Simulation summary

Compound & Space group & Method & Result \\
\hline
trigonal sodium lithium niobium sulfide (NaLiNb2S4) & No. 164 & PET-OMAD-S (machine-learned potential) & Hill shear modulus 49.89 GPa; Hill-averaged Young's modulus 123.6 GPa; elastic stiffness coefficient c11 166.1 GPa; elastic stiffness coefficient c12 59.54 GPa; elastic stiffness coefficient c13 34.76 GPa; elastic stiffness coefficient c33 129.2 GPa \\
C6H5N3OS & P21 & r2SCAN+D3(BJ) & maximum distance from S to its first-shell neighbors 1.716 angstrom \\